{"formula": "GaPSe4", "sg": "P-42c", "case": "under 1.5 GPa", "xc": "r²SCAN+D3(BJ)", "V/N [Å³/atom]": 26}
{"formula": "SbP3", "sg": "R3", "xc": "DFT-LDA", "remark": "doubtful", "one-third of the trace of the high-frequency dielectric tensor": 21.45, "direction-averaged n(0)": 4.632}
{"formula": "Cd3HgZn2Te6", "sg": "P3m1", "xc": "GW (G₀W₀@r²SCAN)", "calculated lowest direct bandgap [eV]": 1.100}
{"formula": "Rb2KNaAu4Se2S2", "sg": "Imm2", "xc": "r2SCAN meta-GGA", "remark": "doubtful: the cell and its end members may not have kept one structure", "energy relative to the composition-weighted average of RbKAu2SeS and RbNaAu2SeS in their Amm2 forms [meV per atom]": 3.948}